With PET-OMat-S (machine-learned potential), we obtain for a (10-10)-oriented trigonal K3BrI2 surface (P-3m1) (4.3 Å thick film) a surface energy σ of 0.19 J/m^2. With DFT-PBE, we obtain for a (11-20)-oriented rhombohedral CdZnS2 surface (R3m) (6.0 Å thick film) a surface energy σ of 0.36 J/m^2. Calculations on the (001) surface of TiAu4 (I4/m) (4.0 Å film) with DFT-PBEsol yield a surface energy σ of 1.63 J/m^2. Calculations on the (100) surface of FeB-type HfSi (Pnma) (3.4 Å film) with DFT-PBEsol yield a surface energy σ of 2.63 J/m^2.